Simulation summary

Sn2InPd3 [C2/m], Ga-on-In substitution (Ga_In), 1 in 6 by SevenNet-0 (machine-learned potential) -> substitution energy E_sub 0.0 eV